β-Si3N4 (0001) slab, Si-H coverage 6.0 nm⁻² and NH coverage 6.0 nm⁻², etch step (*N)2(*NH)SiH + HCl(g) → (*N)(*NH)SiHCl + *NH (HCl breaking the Si-N back bond (to *N)), computational cell spanning 1.50 nm² in the surface plane by r2SCAN+rVV10 (remark: this method missed its lab check on barriers) -> activation barrier (from the adsorbed state) 1.26 eV, transition-state energy (relative to the separated reactants) 0.92 eV, reverse barrier 0.10 eV
hydrogen-covered AlN(000-1), reaction NH2(g) + H* → NH3(g) (abstraction by a radical) at a surface N atom, H on three of every four top atoms, 1.00 nm² cell by rev-vdW-DF2//r2SCAN+rVV10 (remark: r2SCAN+rVV10 missed its lab check on barriers; the barrier may be largely the molecule's release from another site) -> activation barrier (from the adsorbed state) 0.44 eV, transition-state energy (relative to the separated reactants) -0.26 eV, reverse barrier (from the adsorbed products) 0.41 eV
Ge(110), with one H on each top Ge atom, etch step (*Ge)(*GeH)2GeCl + Cl(g) → (*GeH)2GeCl2 + *Ge• (Cl• breaking the Ge-Ge back bond), 1.36 nm² cell by r2SCAN+rVV10 (remark: this method missed its lab check on barriers; no saddle was found; semilocal DFT tends to lower or remove radicals' barriers) -> activation barrier (from the start of the path) 0.00 eV
Si(100)-(2×1):Cl with one Cl per dimer atom, etch step (*Si)2(*SiCl)CCl → the surface without it + CCl2(g) (CCl2 leaving, with its neighbour's Cl; C in place of the reacting Si atom), computational cell spanning 1.18 nm² in the surface plane by r2SCAN+rVV10 (remark: this method missed its lab check on barriers; a spin crossing wasn't calculated; for the first to leave a perfect terrace; the products lie above the transition state; the saddle covers only part of the step) -> activation barrier 5.01 eV
H/Ge(001)-(2×1), H-covered everywhere but the reaction site, reaction NH3(g) → NH2* + H* (dissociative adsorption; NH2 goes to the Ge atom and H to the Sn atom) at the two atoms of one dimer (bare Ge and bare Sn), cell cross-section 2.56 nm² parallel to the surface by r2SCAN+rVV10 (remark: this method missed its lab check on barriers) -> activation barrier (from the adsorbed state) 1.57 eV, transition-state energy (relative to the separated reactants) 0.42 eV, reverse barrier 1.18 eV
α-cristobalite SiO2(101) at a hydroxyl coverage of 4.9 nm⁻² (one OH per silanol Si), reaction O-Ta(NMe2)2(OH)2* + H2O → O-Ta(NMe2)(OH)3* + HNMe2 (co-reactant's ligand exchange; following O-H* + Ta(NMe2)5 → O-Ta(NMe2)4* + HNMe2 and then O-Ta(NMe2)4* + H2O → O-Ta(NMe2)3(OH)* + HNMe2 and then O-Ta(NMe2)3(OH)* + H2O → O-Ta(NMe2)2(OH)2* + HNMe2; the grafted Ta is bonded to one O and one OH of the surface), calculated in a cell of 1.63 square nanometers by rev-vdW-DF2//r2SCAN+rVV10 (remark: r2SCAN+rVV10 missed its lab check on barriers) -> activation barrier (from the adsorbed state) 0.38 eV, transition-state energy (relative to the separated reactants) -0.36 eV, reverse barrier (from the adsorbed products) 1.00 eV, overall barrier (largest rise from any state to a later one, desorption included) 1.28 eV
otherwise clean Si(111)-2×2 with adatoms, reaction I* + H* → HI(g) (recombinative desorption) at an adatom and the nearest rest atom (Si-I and Ge-H), cell cross-section 1.54 nm² parallel to the surface by rev-vdW-DF2//r2SCAN+rVV10 (remark: r2SCAN+rVV10 missed its lab check on barriers; no saddle was found) -> activation barrier 1.97 eV
In2O3 (bixbyite), (111) surface, no adsorbates, ligand transfer O* + SiF4 → O-SiF3* + F*, which hands F to a top In atom (originally bonded to 5 O), simulation cell with a 1.78 nm² cross-section parallel to the surface by ωB97M-V//r2SCAN+rVV10 (remark: not checked against measurements; a higher saddle may lie on the way; the ligand ends on another atom; the saddle covers only a later part of the step) -> activation barrier (from the adsorbed state) 0.51 eV, transition-state energy (relative to the separated reactants) -0.85 eV
clean (110) surface of InP, reaction MeOH → OMe* + H* (dissociative adsorption), cell cross-section 1.47 nm² parallel to the surface by RPBE//r2SCAN+rVV10 (remark: r2SCAN+rVV10 missed its lab check on barriers) -> activation barrier (from the adsorbed state) 1.39 eV, transition-state energy (relative to the separated reactants) 0.98 eV, reverse barrier 0.93 eV
bare monoclinic HfO2(001), etch step COF2(g) → COF (on 1 Hf and 1 O) + F (on 2 Hf), with the surface's Hf-O formed, and Hf-O parted (COF2 breaking its C-F bond), 1.06 nm² cell by r2SCAN+rVV10 (remark: not checked against measurements; a higher saddle may lie on the way; no saddle was found; the barrier from the intact adsorbed state is unknown; the saddle covers only a later part of the step; the surface is metastable, as it has a lower form) -> activation barrier (from the start of the path) 0.00 eV
otherwise clean AlAs(110), reaction C(CH3)3* → H* + CH2C(CH3)2(g) (β-hydride elimination; the group's β H atom goes to the Al atom that bore the alkyl) at two bonded surface atoms (Al-C(CH3)3 and bare As), 1.36 nm² cell by r2SCAN+rVV10 (remark: not checked against measurements; a lower path may exist; the saddle covers only part of the step) -> activation barrier 1.27 eV, reverse barrier (from the adsorbed products) 0.44 eV
hydroxylated α-Al2O3(0001), with 15.3 bridging OH per nm², reaction O-WF5* + H2O → O-WF4(OH)* + HF (co-reactant's ligand exchange; following O-H* + WF6 → O-WF5* + HF; the grafted W is bonded to one O of the surface), 1.37 nm² cell by HSE06-D3(BJ)//r2SCAN+rVV10 (remark: r2SCAN+rVV10 missed its lab check on barriers) -> activation barrier (from the adsorbed state) 1.09 eV, transition-state energy (relative to the separated reactants) 0.42 eV
clean (010)-oriented β-Ga2O3 surface, etch step *GaF + HF(g) → *GaF-F + H (on 1 O), where F is shared with Ga (HF splitting its H-F bond; once the site has reacted with 1 HF), computational cell spanning 1.37 nm² in the surface plane by HSE06-D3(BJ)//r2SCAN+rVV10 (remark: not checked against measurements; a barrierless path may exist; a higher saddle may lie on the way; a lower path may exist; a surface atom is also pulled from its site; the molecule first splits at other atoms; the saddle covers only a later part of the step; the surface is metastable, as it has a lower form) -> activation barrier (from the start of the path) 0.62 eV, transition-state energy (relative to the separated reactants) -0.93 eV
WO3 in the amorphous state, reaction W-O + NH3 → W-NH2 + H-O of one molecule with one W-O bond, at one typical W–O bond of length 1.69 Å, with 6 O on the attacked W and 1 W on the leaving O by r2SCAN+rVV10 (remark: barely checked against measurements; a learned potential made the glass; other bonds change too; its cells are open ones, with large voids; probably about 0.2 eV too low, to judge by coupled cluster on molecules; the search is unsure in glasses with a metal; includes the molecule's move from another atom, where it may react more easily; the attacked bond doesn't fully break) -> activation barrier (from the molecule's lowest state beside the bond) 2.22 eV
H-covered diamond(110), reaction H(g) + H* → H2(g) (abstraction by a radical) at a surface C atom, 1.07 nm² cell by r2SCAN+rVV10 (remark: this method missed its lab check on barriers) -> activation barrier (from the adsorbed state) 0.03 eV, transition-state energy (relative to the separated reactants) -0.09 eV, reverse barrier (from the adsorbed products) 0.47 eV, overall barrier (largest rise from any state to a later one, desorption included) 0.09 eV
H-covered 4H-SiC(11-20), reaction AlCH3(g) + H* → AlH(CH3)* (insertion in a surface bond) at a surface Si atom, 1.07 nm² cell by r2SCAN+rVV10 (remark: not checked against measurements) -> activation barrier (from the adsorbed state) 0.96 eV, transition-state energy (relative to the separated reactants) 0.52 eV, reverse barrier 1.81 eV, overall barrier (largest rise from any state to a later one) 0.96 eV